compound; system; theory; remark; result
O-doped wurtzite Al0.75Sc0.25N with O on 12.5% of anion sites and charge-compensating vacancies on 4.17% of cation sites; fully relaxed, single Al34Sc12N42O6 SQS, single domain; DFT-r2SCAN; not checked against measurements; "piezoelectric modulus e33 1.94 C/m²; piezoelectric modulus e31 -0.57 C/m²; piezoelectric modulus e15 -0.23 C/m²; e31,f -1.50 C/m²"
wurtzite-structure GaN with 12.5% of its cation sites occupied by B; fully relaxed, single Ga42B6N48 SQS, single domain; DFT-HSE06; "not checked against measurements; functionals disagree widely"; piezoelectric modulus e33 0.38 C/m²